DFT results

- amorphous InGaZnO4 surface with OH at an areal density of 6.9 nm⁻², O atom (bonded to O, and to O of the surface) of intact adsorbed O3, coverage 0.86 per nm²: r2SCAN ΔSCF on r2SCAN+rVV10 geometries (remark: its lab check passed, but had no case like this; one small patch, and a learned potential made the glass; the surface is metastable, as it has a lower form; a bond of the surface opens) O 1s core-level shift excluding final-state screening, relative to the same line of the substrate 4.05 eV